Simulation summary

| compound | symmetry | method | remark | B/G | longitudinal wave velocity [km s⁻¹] | vt [km s⁻¹] | Debye velocity [km s⁻¹] | TD [K] | minimum lattice thermal conductivity κ_min [W/m·K] | expt. |
|---|---|---|---|---|---|---|---|---|---|---|
| Sr3CuFe2O8 | Pmm2, #25 | r2SCAN+U | metallic, and in good metals electrons carry most of the heat | 1.90 | 6.49 | 3.61 | 4.02 | 520 | 1.4 | - |
| Ba6Se5S | C2/m | r2SCAN+rVV10 | - | 1.73 | 3.88 | 2.22 | 2.47 | 223 | 0.43 | - |
| Ca2IrH5 | I4mm, #107 | r2SCAN | - | 1.39 | 4.72 | 2.86 | 3.16 | 414 | 1.1 | - |
| Sb | Cmce | r2SCAN+rVV10 | metallic, and in good metals electrons carry most of the heat | 1.79 | 2.62 | 1.49 | 1.65 | 155 | 0.31 | Sb (R-3m): longitudinal speed of sound = 3.4 km/s (solid, probably near melting point), Debye temperature = 200 K (calorimetric, heat capacity Debye fit); Sb (α-As type, R-3m): transverse speed of sound = 1800 m/s |
| C11H10ClNO2S | P-1, #2 | r2SCAN+rVV10 | - | 2.22 | 3.47 | 1.84 | 2.06 | 278 | 0.82 | - |
| Ba3LaRh2O9 | P-3m1 | r2SCAN | - | 2.29 | 5.59 | 2.94 | 3.29 | 400 | 1.1 | - |
| CrO3 | C2/c, #15 | r2SCAN+rVV10 | - | 2.25 | 3.33 | 1.76 | 1.96 | 241 | 0.65 | - |
| PdZrTe2 | P3m1 | r2SCAN+rVV10 | - | 2.56 | 2.98 | 1.51 | 1.69 | 166 | 0.36 | - |
| Eu(SCN)2 | C2/c | r2SCAN | - | 1.67 | 3.89 | 2.25 | 2.50 | 281 | 0.67 | - |
| Sc3Cu2Zn | P-3m1 | r2SCAN | metallic, and in good metals electrons carry most of the heat | 1.93 | 5.45 | 3.01 | 3.36 | 385 | 0.95 | - |
| C15H11ClO2 | P-1, #2 | r2SCAN+rVV10 | - | 2.11 | 3.94 | 2.13 | 2.37 | 334 | 1.0 | - |
| La4FeBi2 | I4/mmm, #139 | r2SCAN+rVV10 | metallic, and in good metals electrons carry most of the heat | 1.89 | 3.45 | 1.92 | 2.14 | 202 | 0.41 | - |
| Sc7Mg5 | Cm | r2SCAN | metallic, and in good metals electrons carry most of the heat | 1.88 | 5.75 | 3.21 | 3.57 | 368 | 0.81 | - |
| Sr2N2S | C2/c, #15 | r2SCAN | - | 1.69 | 5.08 | 2.92 | 3.25 | 353 | 0.81 | - |
| Zr6NiGa2 | P-62m | r2SCAN | metallic, and in good metals electrons carry most of the heat | 2.09 | 5.19 | 2.81 | 3.13 | 344 | 0.82 | - |
| W3MoTe4Se4 | P3m1, #156 | r2SCAN+rVV10 | - | 1.32 | 3.23 | 1.98 | 2.19 | 229 | 0.49 | - |
| Cr2Pd9Ag | P4/mmm | r2SCAN | metallic, and in good metals electrons carry most of the heat | 3.11 | 4.67 | 2.22 | 2.50 | 301 | 0.83 | - |
| Ca6Au5 | Immm, #71 | r2SCAN | metallic, and in good metals electrons carry most of the heat | 2.57 | 3.12 | 1.58 | 1.77 | 179 | 0.40 | - |
| TlMo3Te3 | P6_3/m, #176 | r2SCAN+rVV10 | metallic, and in good metals electrons carry most of the heat | 1.72 | 3.09 | 1.77 | 1.96 | 198 | 0.42 | - |
| La2AgAuGe2 | P3m1, #156 | r2SCAN | metallic, and in good metals electrons carry most of the heat | 1.89 | 4.04 | 2.25 | 2.50 | 259 | 0.57 | - |
| KHC2O4 | P2_1/c, #14 | r2SCAN+rVV10 | - | 2.29 | 4.39 | 2.31 | 2.58 | 335 | 0.95 | - |
| Zr2Rh3Al | P6_3/mmc, #194 | r2SCAN | metallic, and in good metals electrons carry most of the heat | 3.01 | 5.51 | 2.65 | 2.98 | 349 | 0.94 | - |
| CsAlO2 | Fd-3m, #227 | r2SCAN | - | 1.93 | 6.03 | 3.34 | 3.72 | 432 | 1.1 | - |
| TaVSi4 | P2 | r2SCAN | metallic, and in good metals electrons carry most of the heat | 1.22 | 7.52 | 4.71 | 5.19 | 648 | 1.7 | - |